First-principles data

* c-boron nitride, silicon-vacancy pair (Si_B–Vac_N), in the q = +2 charge state: DFT-r2SCAN (remark: such values missed their lab check, which had only other elements) B 1s ΔBE (initial state, defective minus perfect crystal, 3-atom average at 2.1 Å from the defect center) 1.95 eV